Simulation summary

When NiCo4(101) surface (space group I4/m, No. 87) (terminated by a half-occupied layer of Ni over Co) is calculated with r2SCAN, the mean tensile surface stress (τ11 + τ22)/2 is 1.8 N/m.
When rocksalt LaTe(110) surface (terminated by LaTe over LaTe) is calculated with r2SCAN+rVV10, the mean tensile surface stress (τ11 + τ22)/2 is 0.8 N/m.
When AuPdLaGe2(112) surface (space group P4/nmm, No. 129) (terminated by Pd over Ge) is calculated with r2SCAN, the mean tensile surface stress (τ11 + τ22)/2 is 1.1 N/m.
We ran r2SCAN on Al3CuNi2(001) surface (space group P4/mmm, No. 123) (terminated by a half-occupied layer of Cu over Al) and found that its mean tensile surface stress (τ11 + τ22)/2 is 2.8 N/m.
We ran r2SCAN on Ni2CuAgF8(010) surface (space group Cmmm, No. 65) (terminated by F over F and AgCuNi2F4) and found that its mean tensile surface stress (τ11 + τ22)/2 is 1.3 N/m.
When rocksalt HgTe(110) surface (terminated by HgTe over HgTe) is calculated with r2SCAN+rVV10, the mean tensile surface stress (τ11 + τ22)/2 is 0.6 N/m.
We ran r2SCAN on the (01-12) surface of TmMo6Se8 (space group R-3) (ending in Se over Se and Mo) and found that its mean tensile surface stress (τ11 + τ22)/2 is 0.9 N/m.
When IrLaSiN(001) surface (space group P4/nmm, No. 129) (terminated by N over La) is calculated with r2SCAN, the mean tensile surface stress (τ11 + τ22)/2 is 2.1 N/m.
We ran r2SCAN on the (001) surface of CrB-type CaSi (space group Cmcm) (ending in CaSi over CaSi) and found that its mean tensile surface stress (τ11 + τ22)/2 is 1.8 N/m.
When the (001) surface of Ta5Si (space group Cmmm) (ending in half a plane of Ta2Si over 3 Ta) is calculated with r2SCAN, the mean tensile surface stress (τ11 + τ22)/2 is 3.0 N/m.
We ran r2SCAN on PtPdYSi2(112) surface (space group P4/nmm, No. 129) (terminated by PtSi over Y2Pd2Si2) and found that its mean tensile surface stress (τ11 + τ22)/2 is 1.8 N/m.
When the (20-1) surface of Ca2NbN3 (space group C2/c) (ending in N over Ca2NbN) is calculated with r2SCAN, the mean tensile surface stress (τ11 + τ22)/2 is 1.6 N/m.
When Al4Ca(112) surface (space group I4/mmm, No. 139) (terminated by Al over CaAl2) is calculated with r2SCAN, the mean tensile surface stress (τ11 + τ22)/2 is 1.7 N/m.
When the (100) surface of Li2AuGe (space group F-43m) (ending in half a plane of LiAu over LiGe) is calculated with r2SCAN, the mean tensile surface stress (τ11 + τ22)/2 is 0.8 N/m.
We ran r2SCAN on BiTi(10-11) surface (space group P63/mmc, No. 194) (terminated by a half-occupied layer of Ti over Bi) and found that its mean tensile surface stress (τ11 + τ22)/2 is -0.3 N/m.
We ran r2SCAN on the (100) surface of HfAu (space group P4/nmm) (ending in HfAu over HfAu) and found that its mean tensile surface stress (τ11 + τ22)/2 is 1.6 N/m.
When Sn4Mn4Pr3(011) surface (space group Immm, No. 71) (terminated by Pr over Mn and Sn) is calculated with r2SCAN, the mean tensile surface stress (τ11 + τ22)/2 is 0.3 N/m.
We ran r2SCAN on SrBr2·H2O(100) surface (space group Pnma, No. 62) (terminated by Br over BrH) and found that its mean tensile surface stress (τ11 + τ22)/2 is 0.6 N/m.
When TiGeTe6(100) surface (space group C2/m, No. 12) (terminated by 2 Te over 2 Te and Te) is calculated with r2SCAN+rVV10, the mean tensile surface stress (τ11 + τ22)/2 is 0.0 N/m.
We ran r2SCAN on Ga4As3N(100) surface (space group P-43m, No. 215) (terminated by a half-occupied layer of As over 2 Ga) and found that its mean tensile surface stress (τ11 + τ22)/2 is 1.1 N/m.
When MoLaAsO(101) surface (space group P4/nmm, No. 129) (terminated by La over MoO) is calculated with r2SCAN, the mean tensile surface stress (τ11 + τ22)/2 is -1.3 N/m.
We ran r2SCAN on C14 Cr2Ti(10-10) surface (space group P63/mmc, No. 194) (terminated by Ti2Cr over 2 Cr) and found that its mean tensile surface stress (τ11 + τ22)/2 is 2.7 N/m.
We ran r2SCAN+U on the (010) surface of Rb8Fe2O7 (space group P21/c) (ending in Rb over Rb, O, FeO2, Rb, Rb, O, Rb, Rb, FeO2, O, Rb, Rb, Rb, Rb, O, FeO2, Rb and Rb) and found that its mean tensile surface stress (τ11 + τ22)/2 is 0.6 N/m.
When InHgCuTe3(010) surface (space group Cm, No. 8) (terminated by InHgCuTe3 over InHgCuTe3) is calculated with r2SCAN+rVV10, the mean tensile surface stress (τ11 + τ22)/2 is 0.4 N/m.
When ScNH3Br3(011) surface (space group P-1, No. 2) (terminated by 2 H over Br) is calculated with r2SCAN+rVV10, the mean tensile surface stress (τ11 + τ22)/2 is 0.1 N/m.
When ordered CoGa0.75Al0.25(100) surface (space group P4/mmm, No. 123) (terminated by a half-occupied layer of Co over Ga3Al) is calculated with r2SCAN, the mean tensile surface stress (τ11 + τ22)/2 is 1.5 N/m.
When InLi2(001) surface (space group Cmcm, No. 63) (terminated by InLi2 over InLi2) is calculated with r2SCAN, the mean tensile surface stress (τ11 + τ22)/2 is 0.3 N/m.
We ran r2SCAN on bcc Cr(110) surface (terminated by Cr over Cr) and found that its mean tensile surface stress (τ11 + τ22)/2 is -1.1 N/m.
When BaTeSe3(011) surface (space group Pnma, No. 62) (terminated by Se over Ba) is calculated with r2SCAN+rVV10, the mean tensile surface stress (τ11 + τ22)/2 is 0.0 N/m.
We ran r2SCAN on Rh5CoMg2B2(110) surface (space group P4/mbm, No. 127) (terminated by a half-occupied layer of Co over MgRh2) and found that its mean tensile surface stress (τ11 + τ22)/2 is 1.9 N/m.
We ran r2SCAN on Gd2CBr(0001) surface (space group P63/mmc, No. 194) (terminated by a half-occupied layer of Br over Gd) and found that its mean tensile surface stress (τ11 + τ22)/2 is 0.6 N/m.
When Pt11Zr9(101) surface (space group I4/m, No. 87) (terminated by a half-occupied layer of Pt over Pt and Zr) is calculated with r2SCAN, the mean tensile surface stress (τ11 + τ22)/2 is 1.5 N/m.